Calculated properties

hybrid DFT (HSE06) predicts that the (10-10) D019 Ni<sub>3</sub>Sn surface (9.1 Å film) has a density of states N(E) averaged over approximately E<sub>F</sub> ± 0.2 eV of 0.468 states/eV per atom.

DFT-PBEsol gives the (001) MoNb<sub>2</sub>Ti<sub>4</sub> surface (space group P-1, triclinic) (12.1 Å film) a density of states N(E) averaged over approximately E<sub>F</sub> ± 0.2 eV of 1.445 states/eV per atom.

hybrid DFT (HSE06) gives Ag<sub>2</sub>BaSn<sub>2</sub> (space group I4/mmm, tetragonal) a density of states N(E) averaged over approximately E<sub>F</sub> ± 0.2 eV of 0.317 states/eV per atom.

hybrid DFT (HSE06) gives Ba<sub>3</sub>Ge<sub>2</sub>Zn<sub>4</sub> (space group C2/m, monoclinic) a density of states N(E) averaged over approximately E<sub>F</sub> ± 0.2 eV of 0.477 states/eV per atom.

rev-vdW-DF2 predicts that PdAuIn2 (space group Fm-3m) has a density of states N(E) averaged over approximately E<sub>F</sub> ± 0.2 eV of 0.261 states/eV per atom and an average electron speed at the Fermi level of 10.74 10⁵ m/s.

hybrid DFT (HSE06) predicts that Al<sub>2</sub>C<sub>2</sub>CrV<sub>3</sub> (space group P3m1, trigonal) has a density of states N(E) averaged over approximately E<sub>F</sub> ± 0.2 eV of 0.414 states/eV per atom.

vdW-DF3-opt2 predicts that AuY<sub>3</sub>Zn<sub>2</sub> (space group P-3m1, trigonal) has a density of states N(E) averaged over approximately E<sub>F</sub> ± 0.2 eV of 0.838 states/eV per atom.

DFT-PBEsol gives the (11-20) MoN<sub>3</sub>Ta<sub>2</sub> surface (space group P-6m2, hexagonal) (7.3 Å film) a density of states N(E) averaged over approximately E<sub>F</sub> ± 0.2 eV of 0.430 states/eV per atom.

rev-vdW-DF2 gives an ultrathin sheet of CoFeIP (space group Pmm2, orthorhombic) (3 layers) a density of states N(E) averaged over approximately E<sub>F</sub> ± 0.2 eV of 0.612 states/eV per atom.

r²SCAN+SOC predicts that the (101) surface of AgAl8 (space group I4/mmm) (10.9 Å film) has a density of states N(E) averaged over approximately E<sub>F</sub> ± 0.2 eV of 0.437 states/eV per atom.

HSEsol predicts that the (110) surface of Sc5Co4Ga (space group P4/mmm) (4.4 Å film) has a density of states N(E) averaged over approximately E<sub>F</sub> ± 0.2 eV of 0.449 states/eV per atom, a spin polarization near the Fermi level of -36.30 % and a highest spin moment of any atom of 1.756 μ_B.

DFT (r2SCAN) gives BaZnIn3 (space group I4mm) a density of states N(E) averaged over approximately E<sub>F</sub> ± 0.2 eV of 0.342 states/eV per atom.

r²SCAN+SOC gives the (110) MoRh surface (space group P4/mmm, tetragonal) (5.8 Å film) a density of states N(E) averaged over approximately E<sub>F</sub> ± 0.2 eV of 1.144 states/eV per atom.

DFT-PBEsol gives the (111) Rh<sub>3</sub>Sc surface (space group Pm-3m, cubic) (6.7 Å film) a density of states N(E) averaged over approximately E<sub>F</sub> ± 0.2 eV of 1.273 states/eV per atom.

hybrid DFT (HSE06) gives the (100) AuLaPtSi<sub>2</sub> surface (space group P4/nmm, tetragonal) (10.8 Å film) a density of states N(E) averaged over approximately E<sub>F</sub> ± 0.2 eV of 0.381 states/eV per atom.

DFT (r2SCAN) gives Ga<sub>5</sub>SnTi<sub>4</sub> (space group P4/m, tetragonal) a density of states N(E) averaged over approximately E<sub>F</sub> ± 0.2 eV of 0.417 states/eV per atom.

DFT (LDA) predicts that CHfNZr (space group I-4m2, tetragonal) has a density of states N(E) averaged over approximately E<sub>F</sub> ± 0.2 eV of 0.234 states/eV per atom.

DFT (r2SCAN) predicts that the (11-20) Al<sub>4</sub>CuNi<sub>2</sub> surface (space group R3m, rhombohedral) (6.9 Å film) has a density of states N(E) averaged over approximately E<sub>F</sub> ± 0.2 eV of 0.530 states/eV per atom.

optPBE-vdW predicts that Hf<sub>2</sub>Ru (space group P4/mmm, tetragonal) has a density of states N(E) averaged over approximately E<sub>F</sub> ± 0.2 eV of 0.720 states/eV per atom.

HISS predicts that the (10-10) AuNiPd<sub>2</sub> surface (space group R-3m, rhombohedral) (4.8 Å film) has a density of states N(E) averaged over approximately E<sub>F</sub> ± 0.2 eV of 0.242 states/eV per atom, a spin polarization near the Fermi level of -14.03 % and a highest spin moment of any atom of 1.557 μ_B.

r²SCAN+SOC predicts that the (100) orthorhombic IrO<sub>3</sub>Sr surface (8.4 Å film) (remark: doubtful: the cells may differ in a second way, such as a distortion that only some of them made, so their differences needn't come from the stated change) has a density of states N(E) averaged over approximately E<sub>F</sub> ± 0.2 eV of 0.500 states/eV per atom.

BEEF-vdW gives the (100) MnTiV<sub>2</sub> surface (space group Immm, orthorhombic) (4.4 Å film) (remark: doubtful) a density of states N(E) averaged over approximately E<sub>F</sub> ± 0.2 eV of 1.145 states/eV per atom, a spin polarization near the Fermi level of -6.69 % and a highest spin moment of any atom of 3.211 μ_B.

HISS gives TaZn<sub>8</sub> (space group I4/mmm, tetragonal) a density of states N(E) averaged over approximately E<sub>F</sub> ± 0.2 eV of 0.329 states/eV per atom.

hybrid DFT (HSE06) predicts that PtNi2Si4 (space group R-3m) has a density of states N(E) averaged over approximately E<sub>F</sub> ± 0.2 eV of 0.213 states/eV per atom.

SCAN+rVV10 gives PtTi (space group P4/mmm, tetragonal) a density of states N(E) averaged over approximately E<sub>F</sub> ± 0.2 eV of 0.973 states/eV per atom and an average electron speed at the Fermi level of 4.077 10⁵ m/s.

WC gives OPRhY (space group P4/nmm, tetragonal) a density of states N(E) averaged over approximately E<sub>F</sub> ± 0.2 eV of 0.511 states/eV per atom.

DFT (r2SCAN) gives a film, in (110) orientation, of Ba<sub>2</sub>SrZn (about 8 Å thick, with La for the outermost Ba) a density of states N(E) averaged over approximately E<sub>F</sub> ± 0.2 eV of 1.262 states/eV per atom.

AM05 gives the (100) surface of Mn2AlSi (space group I4/mmm) (3.7 Å film) (remark: doubtful) a density of states N(E) averaged over approximately E<sub>F</sub> ± 0.2 eV of 1.036 states/eV per atom and a spin polarization near the Fermi level of -40.55 %.

rVV10 predicts that AsP (space group P2/m, monoclinic) has a density of states N(E) averaged over approximately E<sub>F</sub> ± 0.2 eV of 0.161 states/eV per atom.

DFT-PBEsol gives ScVO3 (space group R-3) a density of states N(E) averaged over approximately E<sub>F</sub> ± 0.2 eV of 0.564 states/eV per atom, a spin polarization near the Fermi level of 99.99 %, a G<sub>VRH</sub> of 56.52 GPa, a modulus of elasticity (Hill average) of 155.3 GPa, an elastic tensor component C<sub>11</sub> of 286.3 GPa and an elastic tensor component C<sub>12</sub> of 210.0 GPa.

r²SCAN+SOC predicts that the (11-20) Mg<sub>2</sub>RhSr surface (space group R3m, rhombohedral) (6.9 Å film) has a density of states N(E) averaged over approximately E<sub>F</sub> ± 0.2 eV of 0.580 states/eV per atom.

hybrid DFT (HSE06) gives the (100) IrSi<sub>2</sub>Y<sub>2</sub> surface (space group P4/mbm, tetragonal) (12.9 Å film) a density of states N(E) averaged over approximately E<sub>F</sub> ± 0.2 eV of 0.477 states/eV per atom.